DFT results

Compound; Symmetry; Case; Theory; Remark; Result
ordered Ge0.25Sn0.75O2; R3m, No. 160; -; rigid-ion Morse (force field); -; atomic volume 26.7 A^3/atom
T-La2CuO4; I4/mmm, No. 139; under biaxial strain of +2.4% in the (110) plane; PBEsol; -; strain component in the direction normal to (110) -2.311 %
Li1 O4 P1 Zn1; I-4, No. 82; -; PBE; -; electron band mass 0.53 m_e
Al2 Gd1 O6 Yb1; P-3m1, No. 164; at p = 10 GPa; HSE06; 4f levels left out; calculated band-gap energy 5.52 eV